Calculated properties

At the DFT (r2SCAN) level, Ca3Hg2As2P2 (Cm) shows an average distance from As to its 6 nearest neighbors of 2.887 angstrom and an average distance from P to its 6 nearest neighbors of 2.848 angstrom. At the r2SCAN+D3(BJ) level, a (001) slab of Na4UO5 (#87) (t_film = 4.6 Å) shows a theoretical lowest direct bandgap of 2.570 eV. According to PET-MAD-S 1.6 (machine-learned potential), Ca2LaCu (#99) (remark: without LO-TO splitting) has a highest Γ-point phonon frequency of 161 cm⁻¹. According to N12, a (110) slab of NaBi3O4Br2 (#38) (t_film = 5.9 Å) has a theoretical lowest direct bandgap of 2.360 eV. According to DFT (r2SCAN), ordered Cd0.75Hg0.25S (#38) has an average distance from Cd to its 4 nearest neighbors of 2.553 angstrom. At the DFT (r2SCAN) level, Sc2Ta5VRu8 (#139) shows an atomic volume of 15.5 Å³ per atom. According to hybrid DFT (HSE06), HfRh2Ga (I4/mmm) has a N(E) within ~0.4 eV of EF of 0.205 states/eV per atom. At the HSE06+D3(BJ) level, a nanosheet of CuBi (#51) (1 monolayer) shows a theoretical E_gap of 0.00 eV. Measurements on bulk CuBi (phase not stated) find a band gap of 0 eV (a metal, no gap). According to WC, Ir incorporated on the Au sublattice (IrAu) in Nb3Au2 (#139) (Ir doping level: 25%) has a N(E) within ~0.4 eV of EF of 0.759 states/eV per atom. At the DFT (r2SCAN) level, W substituting for Sn (10-fold site) in Ni2AuSn4 (R-3m) (1 in 16) shows a N(E) within ~0.4 eV of EF of 0.372 states/eV per atom. At the PBEsol+DMFT level, a (001) slab of MnSb2 (manganese diantimonide) (#205) (t_film = 6.5 Å) shows a largest screened d-shell local moment in the paramagnetic phase of 2.624 μ_B and a max. d-shell μ_inst of 3.008 μ_B. At the hybrid DFT (HSE06) level, hexagonal yttrium indium oxide (#185) (remark: doubtful: it includes the strain energy of another functional's geometry) shows a heat of formation of -2.69 eV per atom. According to hybrid DFT (HSE06), a (110) slab of ScTiIrNi (#216) (t_film = 4.4 Å) (remark: doubtful: it includes the strain energy of another functional's geometry) has a surface energy σ of 1.50 J m-2. At the DFT (r2SCAN) level, V substituting for Nb in TaNb2W4Mo (Pmmm) (1 in 8) shows a N(E) within ~0.4 eV of EF of 0.526 states/eV per atom. According to TM, a (001) slab of Sc5CN4 (#87) (t_film = 6.7 Å) has a N(E) within ~0.2 eV of EF of 0.394 states/eV per atom. According to DFT (r2SCAN), a (10-10) slab of LaCoZn (#189) (t_film = 6.1 Å) (remark: doubtful) has a N(E) within ~0.2 eV of EF of 0.673 states/eV per atom. According to DFT (PBEsol), Cr incorporated on the Cu sublattice (CrCu) in SrCuF4 (#140) (site fraction 1/4) (remark: doubtful: the moment doesn't fit the electron count, so bands are partly filled on this k-mesh) has a net spin magnetic moment per cell of 6.358 μ_B and a maximum spin magnetic moment on a single atom of 2.943 μ_B. At the hybrid DFT (HSE06) level, a neutral native Ru interstitial (Ru_i) in SrRuP (#129) (vs. pure elements, 24 atoms/cell) (remark: doubtful: it includes the strain energy of another functional's geometry) shows a defect formation enthalpy ΔHf of 1.69 eV. According to LAK, neutral O at an interstitial site (O_i) in ScHf6N8 (#225) (simulation box of 30 atoms) has a N(E) within ~0.4 eV of EF of 0.135 states/eV per atom. At the PET-OMat-S (machine-learned potential) level, Sr substituting for Ca in CaSnO3 (R-3) (1 in 6) shows a substitutional energy of 0.37 eV. At the HSE12s level, L12 Mg3In (Pm-3m) shows a N(E) within ~0.4 eV of EF of 0.321 states/eV per atom. According to DFT-LDA, a (010) slab of CuTiGe (#62) (t_film = 7.6 Å) (remark: doubtful: it includes the strain energy of another functional's geometry) has a surface energy σ of 2.17 J m-2. At the MS-B86bl level, a neutral Bi vacancy in MoBiF6 (R-3) (32-atom cell, from the pure elements) (remark: doubtful: it includes the strain energy of another functional's geometry) shows a defect formation enthalpy ΔHf of 0.96 eV. At the evGW0@PBEsol level, TlGaSe2 (I4/mcm) shows a theoretical E_gap of 1.16 eV. Measurements on TlGaSe2 (monoclinic, C2/c) find a band gap of 1.95 eV (indirect). According to r2SCAN+rVV10, Ni incorporated on the Au sublattice (NiAu) in Nb2Ru2Au (#127) (site fraction 1/6) has a substitutional energy of 0.94 eV. According to DFT-LDA, a (10-10) slab of LaVN2 (#152) (t_film = 11.2 Å) has a net spin moment of 0.00 Bohr magnetons per atom. At the hybrid DFT (HSE06) level, a (10-10) slab of Hg (mercury) (#194) (t_film = 11.0 Å) shows a workfunction of 4.31 eV. As measured, Hg (solid, R-3m) has a work function of 4.49 eV (83 to 234 K, photoelectric threshold). At the vdW-DF-cx level, Pd incorporated on the Pt sublattice (PdPt) in IrPtGe (#216) (site fraction 1/8) shows a N(E) within ~0.4 eV of EF of 0.347 states/eV per atom. According to DFT (r2SCAN), Re incorporated on the Pt sublattice (RePt) (site 2 of 3) in PtS (platinum(II) sulfide) (#84) (site fraction 1/16) has a net spin magnetic moment per cell of 1 μ_B and a maximum spin magnetic moment on a single atom of 0.656 μ_B. At the DFT (r2SCAN) level, a (11-20) surface slab of Pt7Ni2 (thickness ≈ 7 Å, indexed as {211} in the underlying cubic cell, Pd substituted for the outermost Pt) shows a theoretical E_gap of 0.00 eV. At the DFT (r2SCAN) level, a (010) slab of Nb2C (diniobium carbide) (#62) (t_film = 7.7 Å) shows a mean NN distance of 2.122 angstrom, a slab thickness d between the centres of the outermost atoms of 6.154 angstrom and a smallest interatomic separation of 2.045 angstrom. At the DFT (r2SCAN) level, a neutral vacancy on the Mo sublattice (VMo) in MoPt7 (#139) (simulation box of 40 atoms) shows a N(E) within ~0.4 eV of EF of 1.052 states/eV per atom.